Computed values

Calculations on a (0001) slab of Li-Ga compound Li3Ga7 in R-3m, #166 with r²SCAN yield a surface energy of 0.48 J/m2.
Calculations on Lu11Y12HfO26(O2)11 in P1, #1 with r²SCAN (remark: the magnetic order is undecided) yield a largest atomic moment of 0.44 μB, a magnetisation of 0.01 T and a lead of parallel spins over the best other order of 0.0 meV per magnetic atom.